Calculated properties

We ran RPBE on r2SCAN geometries on the recoil ejection of Br from the surface of Si(100)-(2×1), with one H on each dimer atom, then modified (H replaced by Br: 1.7 per nm²) (kick along the outward normal to the Br atom, which has 1 Br-Si bond to the surface and is outermost, 1.18 nm² cell at 0 K) (remark: the same calculation in r2SCAN missed its lab check on differences between elements' cohesive energies) and found that its energy to remove a neutral Br atom to infinity without relaxation is 3.35 eV.